First-principles data

single Ni_Ru defect on a site 3.9 Å under the stepped (10-15) surface of Ru by rev-vdW-DF2 => Ni z-coordinate relative to the top atoms of the clean slab (positive towards vacuum) -3.90 Å, Ni displacement from the ideal lattice site 0.02 Å, distance between Ni and the closest Ru atom 2.62 Å, partial charge on Ni from Bader analysis 0.01 e, largest shift in a host atom's position 0.03 Å
Cu single atom + V_Se(top) in free-standing 1T-PtSe2 monolayer by r2SCAN+rVV10 (remark: this method missed its lab check; the highest hop lies on one face, not in the crossing) => transition-state energy for penetration relative to the free atom -2.07 eV, transition-state energy for passing through the sheet, relative to bulk Cu 2.07 eV, ΔE_TS for passing through the sheet (ref. adatom on pristine sheet) 0.05 eV